DFT results

Ru(0001) with 1 ML of H in fcc sites, surface Ru atom (bonded to 3 H and 9 Ru, and to O of the adsorbate; 0.1 Å above the adsorbate-free surface's top heavy atom; one of 2 alike) beside intact adsorbed RuO4, coverage 0.99 per nm²; r²SCAN+rVV10 (remark: at best metastable, as a reacted form is lower); shortest Ru-H bond distance: 1.80 Å; d_max(Ru–H): 2.01 Å; shortest Ru–Ru bond length: 2.66 Å; length of the longest ruthenium–ruthenium bond: 2.78 Å; interatomic distance of the Ru-O bond (substrate to adsorbate): 2.18 Å